DFT results

When an Au substitutional on Ag (site 6 of 6) in intermetallic Ag2Cu (P3m1, No. 156) (1 in every 24 substituted) is calculated with GAM, the mean density of states in a window of roughly ±0.4 eV centred on E_F is 0.268 states/eV per atom.

When HfV2SnS8 (hafnium vanadium tin sulfide) (Pm, No. 6) is calculated with r2SCAN, the mean density of states in a window of roughly ±0.4 eV centred on E_F is 0.361 states/eV per atom, the spin polarization ratio near the Fermi energy is 77.57 % and the maximum site-projected spin moment is 1.241 μ_B.

When a neutral Rh vacancy (next to 12 Rh) in intermetallic Rh3Cu (P-6m2, No. 187) (36-atom simulation cell) is calculated with r²SCAN+SOC (remark: doubtful: the average over energy may be far from the value at the Fermi level itself, and can even change the other way), the mean density of states in a window of roughly ±0.4 eV centred on E_F is 1.385 states/eV per atom.

When Mg2Sc3Zr (P4/mmm) is calculated with PBEsol, the mean density of states in a window of roughly ±0.4 eV centred on E_F is 1.119 states/eV per atom, the VRH shear modulus G is 32.88 GPa, the VRH Young's modulus is 82.45 GPa, the elastic stiffness coefficient c11 is 103.8 GPa, the elastic stiffness coefficient c12 is 21.51 GPa and the elastic stiffness coefficient c13 is 45.16 GPa.

We ran LDA on SrRhAs (strontium rhodium arsenide) (P2_13, No. 198) and found that its mean density of states in a window of roughly ±0.4 eV centred on E_F is 0.335 states/eV per atom.

We ran r²SCAN-L on Se substituting for S (site 4 of 4) in Nb6InS8 (P3) (12.5% Se) and found that its mean density of states in a window of roughly ±0.4 eV centred on E_F is 0.322 states/eV per atom.

We ran HISS on a neutral Hf antisite on the Ni site in Hf4NiSi (hafnium nickel silicide) (P4/mcc, No. 124) (24-atom simulation cell) and found that its mean density of states in a window of roughly ±0.4 eV centred on E_F is 0.680 states/eV per atom.

As measured, Mn3Ge (D0_19, P63/mmc) has an ordered moment of 2.4 μB (for Mn, 77 K, composition Mn3.4Ge). When Mn3Ge (manganese germanide) (Pm-3m, No. 221) is calculated with PBEsol, the mean density of states in a window of roughly ±0.4 eV centred on E_F is 1.196 states/eV per atom, the spin polarization ratio near the Fermi energy is 47.06 % and the maximum site-projected spin moment is 1.680 μ_B.

When Co7Al11Ge (cobalt aluminum germanide) (P1, No. 1) (intermediate pair) is calculated with r2SCAN, the mean density of states in a window of roughly ±0.4 eV centred on E_F is 0.466 states/eV per atom and the pairwise interaction energy ΔE_int (positive = repulsive) is 0.250 eV.

When a neutral Ge vacancy (site 4 of 4) in Sn3Ge4Si5 (P1, No. 1) (24-atom simulation cell) is calculated with LAK, the mean density of states in a window of roughly ±0.4 eV centred on E_F is 0.176 states/eV per atom.

When BaGa2Ge2 (Cmcm) is calculated with r²SCAN+SOC, the mean density of states in a window of roughly ±0.4 eV centred on E_F is 0.146 states/eV per atom.

We ran PBEsol on a Sn substitutional on Si in Ni6SiSb (P4/mmm, No. 123) (1 in every 4 substituted) and found that its mean density of states in a window of roughly ±0.4 eV centred on E_F is 0.635 states/eV per atom.

When an In substitutional on Al (next to 9 Al and 3 Ga) in intermetallic Ag3Ga2Al6 (R-3m, No. 166) (1 in every 24 substituted) is calculated with r²SCAN+SOC (remark: doubtful), the mean density of states in a window of roughly ±0.4 eV centred on E_F is 0.309 states/eV per atom.

We ran r2SCAN on a Si substitutional on Al in Ni5Al2Ge (nickel aluminum germanide) (C2/m, No. 12) (1 in every 8 substituted) (remark: doubtful: the average over energy may be far from the value at the Fermi level itself, and can even change the other way) and found that its mean density of states in a window of roughly ±0.4 eV centred on E_F is 0.524 states/eV per atom.

When a Hf substitutional on vanadium in ordered TiVGe0.5Si0.5 (P4mm, No. 99) (1 in every 8 substituted) is calculated with HSE06, the mean density of states in a window of roughly ±0.4 eV centred on E_F is 0.446 states/eV per atom.

We ran SOGGA on a Hg substitutional on Al (next to 5 Al, 4 Co and 1 Sc) in intermetallic ScCo4Al8 (Immm, No. 71) (1 in every 16 substituted) and found that its mean density of states in a window of roughly ±0.4 eV centred on E_F is 0.713 states/eV per atom.

We ran PBEsol on a Pd substitutional on Co in Co2AlSi2 (cobalt aluminum silicide) (P-3m1, No. 164) (1 in every 12 substituted) and found that its mean density of states in a window of roughly ±0.4 eV centred on E_F is 0.288 states/eV per atom.

When a neutral Pd vacancy in intermetallic Co4PdNi (P-6m2, No. 187) (54-atom simulation cell) is calculated with PBEsol, the mean density of states in a window of roughly ±0.4 eV centred on E_F is 0.943 states/eV per atom, the spin polarization ratio near the Fermi energy is -58.14 % and the maximum site-projected spin moment is 1.781 μ_B.

When intermetallic MoCr2 (P6_3/mmc, No. 194) is calculated with r2SCAN, the mean density of states in a window of roughly ±0.4 eV centred on E_F is 1.235 states/eV per atom.

We ran PBEsol on a neutral C vacancy (next to 6 V) in NbVC (niobium vanadium carbide) (P3m1, No. 156) (36-atom simulation cell) and found that its mean density of states in a window of roughly ±0.4 eV centred on E_F is 0.712 states/eV per atom.

When a vanadium substitutional on Al (site 1 of 3) in ZrGa2-type Al2Ti (1 in every 24 substituted) is calculated with r²SCAN+rVV10, the mean density of states in a window of roughly ±0.4 eV centred on E_F is 0.494 states/eV per atom, the spin polarization ratio near the Fermi energy is -3.48 % and the maximum site-projected spin moment is 1.178 μ_B.

When a Ga substitutional on Co (site 1 of 2) in intermetallic Sc4FeCo3 (I4/mmm, No. 139) (1 in every 12 substituted) is calculated with r²SCAN+rVV10, the mean density of states in a window of roughly ±0.4 eV centred on E_F is 0.486 states/eV per atom.

We ran rev-vdW-DF2 on a neutral B interstitial defect in Zr3TiMoC5 (zirconium titanium molybdenum carbide) (Cm, No. 8) (30-atom simulation cell) and found that its mean density of states in a window of roughly ±0.4 eV centred on E_F is 0.262 states/eV per atom.

We ran r²SCAN+rVV10 on a neutral Pt vacancy in intermetallic PtAu (P4/nmm, No. 129) (36-atom simulation cell) and found that its mean density of states in a window of roughly ±0.4 eV centred on E_F is 0.782 states/eV per atom.

When a Zn substitutional on Al in intermetallic TaFeIrAl (I-4m2, No. 119) (1 in every 8 substituted) is calculated with PBEsol, the mean density of states in a window of roughly ±0.4 eV centred on E_F is 0.417 states/eV per atom, the total magnetic moment per cell is 0.000 μ_B and the maximum site-projected spin moment is 1.293 μ_B.

When a neutral Ag vacancy (site 3 of 3) in intermetallic Pt3Ag5 (R-3m, No. 166) (32-atom simulation cell) is calculated with HSE06, the mean density of states in a window of roughly ±0.4 eV centred on E_F is 0.304 states/eV per atom.

We ran r2SCAN on a Hf substitutional on Nb (site 1 of 3) in intermetallic TiNb7 (I4/mmm, No. 139) (1 in every 28 substituted) and found that its mean density of states in a window of roughly ±0.4 eV centred on E_F is 1.464 states/eV per atom.

We ran LDA on a neutral Te vacancy (site 2 of 2) in La6Ge2AsTe3 (P-1) (36-atom cell) and found that its mean density of states in a window of roughly ±0.4 eV centred on E_F is 0.381 states/eV per atom.

When a neutral H interstitial in Sc2PdGa3 (P63/mmc) (36-atom cell) is calculated with PBEsol, the mean density of states in a window of roughly ±0.4 eV centred on E_F is 0.744 states/eV per atom.

We ran LDA (VWN) on a Pb substitutional on Ge in L12 Ni3Ge (1 in every 8 substituted) and found that its mean density of states in a window of roughly ±0.4 eV centred on E_F is 0.729 states/eV per atom.

When a neutral Ti vacancy in intermetallic Mg6YTi (P4/mmm, No. 123) (32-atom simulation cell) is calculated with r2SCAN, the mean density of states in a window of roughly ±0.4 eV centred on E_F is 0.582 states/eV per atom, the spin polarization ratio near the Fermi energy is -1.68 %, the total magnetic moment per cell is 8.311 μ_B and the maximum site-projected spin moment is 1.914 μ_B.

When a neutral Si antisite on the Ni site in Rh4NiSi2 (rhodium nickel silicide) (R-3m, No. 166) (28-atom simulation cell) is calculated with r2SCAN, the mean density of states in a window of roughly ±0.4 eV centred on E_F is 0.575 states/eV per atom.